Calculated properties

Compound, System, Method, Remark, "Log10 of the rate constant of crossing the barrier in s⁻¹ (from the adsorbed state, 25 °C)", "Log10 of the rate constant of crossing the barrier in s⁻¹ (from the adsorbed state, 250 °C)", "Log10 of the rate constant of crossing the barrier in s⁻¹ (from the adsorbed state, 600 °C)"
α-cristobalite SiO2(101) with 4.9 single silanols per nm², "etch step (*CH2)(*O)2SiF + HF(g) + NH3(g) → (*O)2SiF2 + *CH3 + NH3(g) (HF breaking the Si-C back bond, with NH3 as the proton's relay; CH2 in place of one of the site's O neighbours), 1.63 nm² cell", transition-state theory on RPBE//r²SCAN+rVV10, r2SCAN+rVV10 missed its lab check on barriers, -30.9, -12.4, -2.6